At the GGA-PBEsol level, a trigonal NaLiNb2Se4(10-10) slab (space group P-3m1, No. 164) (thickness t = 9.1 Å) shows a surface energy σ of 1.2 J m⁻². At the GGA-PBEsol level, a rhombohedral W4Mo3(11-20) slab (space group R3m, No. 160) (thickness t = 8.9 Å) shows a surface energy σ of 3.4 J m⁻². According to r2SCAN+rVV10, the (010) surface of PbTiO3 (space group C2/m) (7.6 Å film) has a surface energy σ of 0.7 J m⁻². According to r2SCAN+SOC, a tetragonal Cs2TeCl4Br2(100) slab (space group I4/mmm, No. 139) (thickness t = 11.3 Å) (remark: doubtful: it includes the strain energy of another functional's geometry) has a surface energy σ of 0.1 J m⁻².